{"formula": "Ba6In2O", "sg": "P21/c", "case": "neutral Ba vacancy (site 2 of 3), 36-atom cell, from the pure elements", "xc": "LDA", "remark": "doubtful: it includes the strain energy of another functional's geometry", "energy of formation [eV]": 1.62}